[r2SCAN meta-GGA] B2 TiRu (Pm-3m), dilute Zr solute: zirconium heat of solution = -1.05 eV, solution energy of Zr referenced to its chemical potential at saturation = 0.39 eV, Zr impurity relaxation volume Ω_rel = 6.0 Å³, binding energy Eb of the Zr–vacancy pair = 0.18 eV
[r2SCAN+rVV10] magnesium cadmium scandium selenide Mg₃CdSc₈Se₁₆ (P-4m2, tetragonal): mass per unit volume = 4.32 g/cm³, energy relative to competing phases = 1 meV atom⁻¹, cohesive energy Ec = 4.77 eV/atom
[r2SCAN meta-GGA] thallium copper aluminum oxide TlCu₃Al₄O₁₂ (Im-3, cubic), (110) facet (remark: may be polar): surface formation energy = 1.47 J m⁻²
[r2SCAN+rVV10] BaY2O4 (Pmmn): volume per atom = 18.0 Å3/atom
[r2SCAN meta-GGA] In18WN20 (Pmn21): incompressibility = 129 GPa
[HSE06 hybrid DFT] NaO₁₂P₂TlV₂ (P-1, triclinic): volume per atom = 14.4 Å3/atom
[derived from HSE06, and from the study of self-trapping (r2SCAN+rVV10, with the carrier's self-interaction removed)] AlF₃₁Mg₇OZn₈ (Cmm2, orthorhombic): calculated band gap minus the self-trapped hole level depth = 2.35 eV
[r2SCAN meta-GGA] Ta-Pt-Zn compound Ta₅PtZn₂ (P-4m2, tetragonal), (110) facet: surface formation energy = 2.28 J m⁻²
[r2SCAN+rVV10] KSc2B2O2 (R-3m): incompressibility = 140 GPa
[HSE06, as a correction to r2SCAN] (010) AlGe₂Hf₃LaO₁₈Sr₅ surface (Cm, monoclinic), against: GaN (remark: a learned potential puts a cut that couldn't be used 0.20 J/m² lower): HSE06 ionisation potential (IP) = 7.43 eV, HSE06 electron affinity = 1.03 eV
[r2SCAN meta-GGA] molybdenum telluride MoTe (P6₃/m, hexagonal): incompressibility = 19 GPa
[r2SCAN+rVV10] CsAgHfTe3 (Cmcm), (010) surface: surface formation energy = 0.37 J m⁻²
[HSE06 hybrid DFT] Sb5O6Cl3 (R-3c): calculated Eg (direct) = 3.62 eV, bandgap calculated with spin–orbit coupling (SOC) = 3.50 eV, mass per unit volume = 4.70 g/cm³, energy relative to competing phases = 161 meV atom⁻¹
[DFT (PBEsol)] Ba-Pd-Pb compound Ba₂PdPb (P2₁/m, monoclinic), (101) facet: surface formation energy = 0.48 J m⁻²
[r2SCAN meta-GGA] BLa₃N (Pnma, orthorhombic): formation energy = -0.58 eV/atom
[r2SCAN meta-GGA] calcium titanium technetium oxide Ca₁₅Ti₁₅Tc₂O₄₈ (P1, triclinic): incompressibility = 178 GPa
[r2SCAN meta-GGA] niobium nickel silicide Nb₃Ni₂Si (Cmcm, orthorhombic): mass per unit volume = 7.91 g/cm³, energy relative to competing phases = 128 meV atom⁻¹, cohesive energy Ec = 5.88 eV/atom, density of states at the Fermi energy = 1.03 per eV per atom
[r2SCAN meta-GGA] lanthanum manganese titanium oxide LaMnTi₂O₆ (Pmc2₁, orthorhombic), neutral missing oxygen atom (v_O), O-rich chemical potentials: ΔEf = 5.41 eV
[r2SCAN, with faces that a learned potential relaxed and DFT didn't] potassium niobium oxide KNb₅O₈ (P4/m, tetragonal): 5 nm particle formation energy from slabs optimized with a machine learning potential rather than DFT = -2.420 eV/atom
[r2SCAN meta-GGA] Y4Si2PO8Cl (P21/m): formation energy = -3.23 eV/atom
[r2SCAN meta-GGA] Zr2NiSi4SbTe (P4/nmm): magnetization M = 0.00 Bohr magnetons per atom
[r2SCAN meta-GGA] yttrium zirconium germanide YZrGe₂ (Pmn2₁, orthorhombic): incompressibility = 104 GPa
[r2SCAN meta-GGA] barium nitride Ba₃N (P6₃22, hexagonal): magnetization M = 0.00 Bohr magnetons per atom
[an estimate of Ce³⁺'s light (r2SCAN+U ΔSCF and a learned potential's force constants, scaled to measurement)] BaFGdO₂ (Imma, orthorhombic): estimated Ce³⁺ 5d→4f emission energy = 2.65 eV